{"compound": "Fe2Sc3B2N3", "space_group": "I4/mmm", "method": "r2SCAN + SOC", "spin-only magnetisation [T]": 0.31}